{"formula": "LaCoNiP2", "case": "slab model of the (100) surface, thickness ≈ 8 Å, Y substituted for the outermost La", "xc": "hybrid DFT (HSE06)", "work function φ [eV]": 4.24}
{"formula": "SrMgPd2(11-20)", "sg": "R-3m", "case": "6.8 Å slab", "xc": "DFT (r2SCAN)", "work function φ [eV]": 3.45}
{"formula": "TiTaSb(100)", "sg": "I4/mmm", "case": "8.0 Å slab", "xc": "hybrid DFT (HSE06)", "work function φ [eV]": 4.21}
{"formula": "Ag3Cu7(101)", "sg": "P4/mmm", "case": "11.2 Å slab", "xc": "DFT (LDA)", "work function φ [eV]": 4.72}
{"formula": "Ba2N2At(010)", "sg": "C2/c", "case": "4.4 Å slab", "xc": "DFT (r2SCAN)", "work function φ [eV]": 1.97}
{"formula": "NbRh2Al3", "case": "slab model of the (110) surface, thickness: approx. 8 Å, indexing: ordered cell, substitution: Ti for outermost Al", "xc": "DFT-PBEsol", "work function φ [eV]": 4.61}
{"formula": "Ra2LuMoO6(110)", "sg": "Fm-3m", "case": "8.9 Å slab", "xc": "r2SCAN+D3(BJ)", "work function φ [eV]": 2.78}
{"formula": "Hf2ZnC(11-20)", "sg": "R-3m", "case": "9.7 Å slab", "xc": "r2SCAN+D3(BJ)", "work function φ [eV]": 3.29}
{"formula": "Mn(0001)", "sg": "R-3m", "case": "9.9 Å slab", "xc": "optPBE-vdW", "work function φ [eV]": 5.13, "measured": "Mn (I-43m): work function = 4.1 eV (photoelectric)"}
{"formula": "Nb5V", "sg": "C2/m", "case": "(100) surface, 4.8 Å film", "xc": "r2SCAN+SOC", "work function φ [eV]": 3.64}
{"formula": "LaCoBN", "sg": "P4/nmm", "case": "(100) surface, 16.6 Å film", "xc": "DFT-PBEsol", "work function φ [eV]": 3.08}
{"formula": "ZrPtGe(010)", "sg": "Pnma", "case": "7.9 Å slab", "xc": "rVV10", "work function φ [eV]": 4.56}